Formula & System & Theory & Aluminum–oxygen bond length in the adsorbate [Å] & Maximum C-O bond length within the adsorbate [Å] & Aluminum–nitrogen bond length in the adsorbate [Å] & Carbon–nitrogen bond length in the adsorbate [Å] \\
\hline
Al(N(CH3)2)(acac) adsorbed on Al/Cu-terminated η2-CuAl(001) (axes b < c < a) & acac: acetylacetonate & rev-vdW-DF2 & 1.84 & 1.50 & 1.94 & 1.48 \\